Simulation summary

r2SCAN gives Hf<sub>3</sub>SnC (Cmcm, #63) a bulk modulus B<sub>0</sub> of 144 GPa.
r2SCAN predicts that Zn3TeS2 (Cc) has a bulk modulus B<sub>0</sub> of 66 GPa.